Calculated properties

LDA run on β-molybdenum monoboride, (100) in-plane biaxial strain of +1%, no out-of-plane cell relaxation finished: D(E) averaged from about 0.2 eV below to about 0.2 eV above E_F = 0.474 states/eV per atom, mean Fermi speed = 5.541 10⁵ m/s
mTASK run on TaAg8 (space group I4/mmm) finished: D(E) averaged from about 0.2 eV below to about 0.2 eV above E_F = 0.530 states/eV per atom
HSE06 run on Zr2RuGe2 (space group P4/mbm), -0.5% uniaxial strain along [110] finished: D(E) averaged from about 0.2 eV below to about 0.2 eV above E_F = 0.232 states/eV per atom, strain energy = 0.398 meV per atom, uniaxial stress σ (positive in tension) = -1.447 GPa
rMS-RPBEl run on In5SiS4 (space group I4/m) finished: D(E) averaged from about 0.2 eV below to about 0.2 eV above E_F = 0.229 states/eV per atom
vdW-DF3-opt2 run on V5Se4 (space group #87) finished: D(E) averaged from about 0.2 eV below to about 0.2 eV above E_F = 0.767 states/eV per atom
HSE06 run on CaPdIn6 (space group #123) finished: D(E) averaged from about 0.2 eV below to about 0.2 eV above E_F = 0.256 states/eV per atom
LDA run on Co2AuSn (space group #123), ε_biax = -1% in the (100) plane finished: D(E) averaged from about 0.2 eV below to about 0.2 eV above E_F = 0.917 states/eV per atom, mean Fermi speed = 1.971 10⁵ m/s, spin polarisation in the vicinity of the Fermi level = -53.26 %, largest local magnetic moment (spin contribution) = 0.577 Bohr magnetons, strain energy = 2.901 meV per atom, average in-plane stress (tensile positive) = -3.352 GPa
PBEsol run on NbMo (space group #221), -2% [110] uniaxial strain finished: D(E) averaged from about 0.2 eV below to about 0.2 eV above E_F = 0.569 states/eV per atom, mean Fermi speed = 8.546 10⁵ m/s, strain energy = 4.908 meV per atom, uniaxial stress σ (positive in tension) = -4.547 GPa
HSE06 run on Mg2GaN (space group R-3m) finished: D(E) averaged from about 0.2 eV below to about 0.2 eV above E_F = 0.182 states/eV per atom, mean Fermi speed = 5.796 10⁵ m/s
HISS run on Hf2ZrVN4 (space group Pmmm), at 9 GPa finished: D(E) averaged from about 0.2 eV below to about 0.2 eV above E_F = 0.190 states/eV per atom, spin polarisation in the vicinity of the Fermi level = -2.28 %, largest local magnetic moment (spin contribution) = 2.186 Bohr magnetons
OFR2 run on IrSn4 (space group #68), ε = +2% along [001], all other strain components zero (remark: doubtful) finished: D(E) averaged from about 0.2 eV below to about 0.2 eV above E_F = 0.419 states/eV per atom
r2SCAN run on In5CN4 (space group #87) finished: D(E) averaged from about 0.2 eV below to about 0.2 eV above E_F = 0.465 states/eV per atom
r2SCAN run on NaMoF6 (space group #225) (remark: doubtful: the average over energy may be far from the value at the Fermi level itself, and can even change the other way) finished: D(E) averaged from about 0.2 eV below to about 0.2 eV above E_F = 0.974 states/eV per atom
PBEsol run on CoNi2CuSn4 (space group #156), +1.12% shear deformation between [0001] and [11-20] finished: D(E) averaged from about 0.2 eV below to about 0.2 eV above E_F = 0.585 states/eV per atom, strain energy = 0.502 meV per atom, shear component of the stress tensor = 0.848 GPa
OFR2 run on Y3Ni2ZnAl3 (space group P-62m) finished: D(E) averaged from about 0.2 eV below to about 0.2 eV above E_F = 0.555 states/eV per atom
r2SCAN run on Zr3Ti3CN2 (space group #157) finished: D(E) averaged from about 0.2 eV below to about 0.2 eV above E_F = 0.642 states/eV per atom, spin polarisation in the vicinity of the Fermi level = 14.90 %, largest local magnetic moment (spin contribution) = 0.198 Bohr magnetons
r2SCAN run on Zr6AuSn (space group #200) finished: D(E) averaged from about 0.2 eV below to about 0.2 eV above E_F = 0.628 states/eV per atom, Voigt–Reuss–Hill shear modulus = 64.57 GPa, E_VRH = 163.1 GPa, elastic stiffness coefficient c11 = 227.3 GPa, elastic stiffness coefficient c12 = 58.19 GPa, elastic stiffness coefficient c44 = 53.84 GPa
r2SCAN-L run on SrO4 (space group P2/m) finished: D(E) averaged from about 0.2 eV below to about 0.2 eV above E_F = 1.261 states/eV per atom
HSE06 run on Ti3MoCo4 (space group #166) (remark: doubtful) finished: D(E) averaged from about 0.2 eV below to about 0.2 eV above E_F = 0.314 states/eV per atom, spin polarisation in the vicinity of the Fermi level = 47.55 %, largest local magnetic moment (spin contribution) = 1.730 Bohr magnetons
HSE06 run on Fe7Co (space group Pmmm), on the lattice of Fe7Pt finished: D(E) averaged from about 0.2 eV below to about 0.2 eV above E_F = 0.438 states/eV per atom, spin polarisation in the vicinity of the Fermi level = -53.28 %, largest local magnetic moment (spin contribution) = 3.126 Bohr magnetons
r2SCAN+rVV10 run on titanium(IV) telluride (TiTe2) (space group #186) finished: D(E) averaged from about 0.2 eV below to about 0.2 eV above E_F = 0.431 states/eV per atom
v2-sregTM run on Ca3CuN2O (space group #123), ε = +3% along [001], all other strain components zero finished: D(E) averaged from about 0.2 eV below to about 0.2 eV above E_F = 0.559 states/eV per atom
r2SCAN run on HfTiNbPb (space group #99) finished: D(E) averaged from about 0.2 eV below to about 0.2 eV above E_F = 0.618 states/eV per atom, mean Fermi speed = 4.038 10⁵ m/s, Voigt–Reuss–Hill shear modulus = 52.85 GPa, E_VRH = 138.3 GPa, elastic stiffness coefficient c11 = 175.4 GPa, elastic stiffness coefficient c12 = 107.3 GPa
mBEEF run on Co4AgPd (space group #123) finished: D(E) averaged from about 0.2 eV below to about 0.2 eV above E_F = 0.850 states/eV per atom, spin polarisation in the vicinity of the Fermi level = -67.54 %, largest local magnetic moment (spin contribution) = 1.954 Bohr magnetons
r2SCAN run on Ti2Zr2O (space group #123), same cell size and shape as Hf2Zr2O finished: D(E) averaged from about 0.2 eV below to about 0.2 eV above E_F = 0.869 states/eV per atom, Voigt–Reuss–Hill shear modulus = 60.12 GPa, E_VRH = 148.8 GPa, elastic stiffness coefficient c11 = 179.5 GPa, elastic stiffness coefficient c12 = 68.12 GPa, elastic stiffness coefficient c13 = 66.78 GPa
r2SCAN run on NiPt2Cu5 (space group #47) finished: D(E) averaged from about 0.2 eV below to about 0.2 eV above E_F = 0.642 states/eV per atom
r2SCAN+rVV10 run on A15 Cr3Ir, (001) in-plane biaxial strain of +3%, no out-of-plane cell relaxation finished: D(E) averaged from about 0.2 eV below to about 0.2 eV above E_F = 1.545 states/eV per atom, strain energy = 44.36 meV per atom, average in-plane stress (tensile positive) = 17.98 GPa
LDA run on PbPtN (space group #131) finished: D(E) averaged from about 0.2 eV below to about 0.2 eV above E_F = 0.346 states/eV per atom, Voigt–Reuss–Hill shear modulus = 21.25 GPa, E_VRH = 60.03 GPa, elastic stiffness coefficient c11 = 316.9 GPa, elastic stiffness coefficient c12 = 92.52 GPa, elastic stiffness coefficient c13 = 94.11 GPa
PBEsol run on Pt3Co5Pd2 (space group #156) finished: D(E) averaged from about 0.2 eV below to about 0.2 eV above E_F = 1.015 states/eV per atom, spin polarisation in the vicinity of the Fermi level = -63.58 %, largest local magnetic moment (spin contribution) = 2.004 Bohr magnetons
LDA run on HfTiRhCu3 (space group #99) finished: D(E) averaged from about 0.2 eV below to about 0.2 eV above E_F = 0.655 states/eV per atom, largest local magnetic moment (spin contribution) = 0.000 Bohr magnetons
HSE06 run on 1T-tantalum(IV) telluride (space group #164) finished: D(E) averaged from about 0.2 eV below to about 0.2 eV above E_F = 0.473 states/eV per atom, mean Fermi speed = 6.395 10⁵ m/s
PBEsol run on tungsten diarsenide (WAs2) (space group #12), ε_biax = -1.2% in the (100) plane finished: D(E) averaged from about 0.2 eV below to about 0.2 eV above E_F = 0.398 states/eV per atom, strain energy = 4.646 meV per atom, average in-plane stress (tensile positive) = -3.715 GPa